According to PBE, the (010) surface of TiPtGe2 [Pmc21] (12.9 Å film) has a work function φ of 4.8 eV.
According to PBEsol, the (010) face of SnGeSb₂Se₂Te₃ [Cm] (5.9 Å thick film) has a CBM depth below vacuum of 3.7 eV.